First-principles data

When La2NiPdP2 in No. 187 is calculated with DFT (r2SCAN), the resistivity × MFP, worst axis is 85.7 ×10⁻¹⁶ Ω m².

We ran DFT (r2SCAN) on HfPdCuIn in F-43m and found that its elastic shear modulus is 43.2 GPa, its Young's modulus is 118 GPa, its Poisson ratio is 0.37, its ρ is 11.4 g/cm^3, its B is 148 GPa and its universal elastic anisotropy index is 3.4.

When CaSc4Ni5 in No. 123 is calculated with DFT (r2SCAN), the CIELAB lightness L* is 68, the color coordinate a* is 8, the yellowness (b*) is 0.00 and the chroma in the CIE L*a*b* colour space is 8.

We ran DFT (r2SCAN) on Mn4FeCo10Si5 in R-3m and found that its Fermi-level DOS projected onto Mn 3d orbitals (per eV per Mn atom) is 0.30, its Fermi-level DOS projected onto Fe 3d orbitals (per eV per Fe atom) is 0.066, its Fermi-level DOS projected onto Co 3d orbitals (per eV per Co atom) is 0.20 and its Fermi-level DOS projected onto Si 3p orbitals (per eV per Si atom) is 0.17.

When PdSO3 in No. 11 is calculated with r2SCAN+rVV10, the effective mass of electrons in the layer plane is 2.5 m_e, the electron effective mass for density of states calculations is 5.4 m_e, the N_C (300 K) is 3.1e+20 cm^-3, the energy offset of the second conduction band from the first is 0.00 eV, the effective hole mass is 3.5 m_e and the in-plane hole effective mass is 3.9 m_e.

We ran r2SCAN+rVV10 on K2In3Cl8 in No. 12 and found that its C_abs/V of a small sphere in water (400–700 nm) is 1.7 μm²/μm³ and its C_abs/V of a small sphere in water (700–1350 nm) is 0.69 μm²/μm³.

We ran r2SCAN+rVV10 on Rb2K2HgP2 in R-3m and found that its energy separation between the two highest valence bands is 0.14 eV.

When SrRuRh2Ga4 in R-3m is calculated with DFT (r2SCAN) (remark: metallic, and in good metals electrons carry most of the heat), the Pugh's ductility index (B/G) is 1.84, the compressional wave velocity is 4.71 km s⁻¹, the transverse acoustic velocity is 2.64 km s⁻¹, the mean sound velocity v_m is 2.94 km s⁻¹, the Debye temperature is 335 K and the κ_L,min is 0.82 W/(m K).

We ran r2SCAN+rVV10 on C10H14Cl2CoN2O2 in No. 2 and found that its main component V_zz of the EFG tensor at Cl is 6.46 ×10²¹ V/m², its Cl quadrupolar asymmetry parameter η_Q is 0.72, its Cl quadrupolar coupling constant C_Q (absolute value) is 12.8 MHz and its highest pure quadrupole resonance frequency of chlorine is 6.91 MHz.

We ran DFT (r2SCAN) on Hf3Ir2In3 in No. 189 and found that its bulk modulus is 144 GPa.

When Ba2Pd3SnSb4 in No. 115 is calculated with r2SCAN+rVV10, the CIELAB lightness L* is 74, the color coordinate a* is 1, the yellowness (b*) is 3 and the chroma in the CIE L*a*b* colour space is 3.

When TlNi2IrO6 in No. 146 is calculated with r2SCAN+U, the local magnetic moment on Ir is -0.76 μB.

We ran r2SCAN+rVV10 on KNa(SH)2 in No. 12 and found that its hole mass along the b-axis is 0.48 m_e, its effective mass of holes at 9° to the a-axis is 1.5 m_e and its hole effective mass at 9° from the c* axis is 13 m_e.

We ran r2SCAN+rVV10 on BiRhS2 in P3m1 and found that its main component V_zz of the EFG tensor at Bi is 49.5 ×10²¹ V/m², its Bi quadrupolar asymmetry parameter η_Q is 0.00, its Bi quadrupolar coupling constant C_Q (absolute value) is 505 MHz, its highest pure quadrupole resonance frequency of bismuth is 84.2 MHz, its main component V_zz of the EFG tensor at Rh is 4.71 ×10²¹ V/m² and its Rh quadrupolar asymmetry parameter η_Q is 0.00.

We ran DFT (r2SCAN) on Ca3Pd3Au in Cmcm and found that its CIELAB lightness L* is 77, its color coordinate a* is -1, its yellowness (b*) is 10 and its chroma in the CIE L*a*b* colour space is 10.

When InNbF6 in No. 166 is calculated with hybrid DFT (HSE06), the calculated direct band gap is 4.81 eV and the calculated energy gap including spin-orbit interaction is 4.67 eV.

When Y3MnInS7 in No. 173 is calculated with DFT (r2SCAN), the magnetic moment per atom is 0.0 μB/atom.

We ran DFT (r2SCAN) on ScGe in No. 71 and found that its average Sc Bader charge is 1.48 e and its average Ge Bader charge is -1.48 e.

We ran DFT (r2SCAN) on YScAl4 in F-43m and found that its bulk modulus is 90 GPa.

When Er(SeO3)F in No. 14 is calculated with DFT (r2SCAN), the elastic tensor component C11 is 230 GPa, the elastic tensor component C12 is 36.7 GPa, the elastic tensor component C13 is 32.9 GPa, the elastic tensor component C22 is 128 GPa, the elastic tensor component C23 is 35.6 GPa and the elastic tensor component C33 is 143 GPa.

We ran r2SCAN+rVV10 shifted to the HSE06 gap on C10H16Ag2I4N4 in No. 2 and found that its refractive index n (λ → ∞) is 1.88, its high-frequency dielectric constant is 3.54, its index of refraction at 589 nm is 1.93, its long-wavelength refractive-index anisotropy is 0.125, its optical birefringence at 589 nm is 0.136 and its Abbe's number is 24.

We ran hybrid DFT (HSE06) on CsSnF3 in No. 62 and found that its calculated VBM–CBM gap is 4.7 eV.

We ran DFT (r2SCAN) on Ag2MgTeS4 in No. 74 and found that its resistivity × MFP, worst axis is 228 ×10⁻¹⁶ Ω m².

When Mg3GaBi2 in No. 12 is calculated with r2SCAN+rVV10, the Bi quadrupolar coupling constant C_Q (absolute value) is 105 MHz and the highest pure quadrupole resonance frequency of bismuth is 16.3 MHz.